Task: estimate the HSE06 hybrid DFT result for a vacancy on the Ga sublattice complexed with N replacing O in β-gallium sesquioxide (C2/m) (charge +3, spin 1/2, on the Ga site with 4 O at a mean 1.84 Å and the O site with 3 Ga at a mean 1.91 Å, about Cs symmetry, nucleus: O with 1 N at 1.33 Å and 1 Ga at 1.98 Å, 1.33 Å from the atom with the most spin, mean of 2 alike).
Answer: isotropic ¹⁷O HFCC -26.6 MHz, electron–nuclear dipolar coupling constant T for ¹⁷O (A∥ = A_iso + 2T) -30.1 MHz, ¹⁷O quadrupolar coupling constant C_Q -14.8 MHz, η_Q 0.36, net spin within the atom's Voronoi cell 0.153 electrons and spin-up minus spin-down s occupation in the atom's PAW sphere 0.004 electrons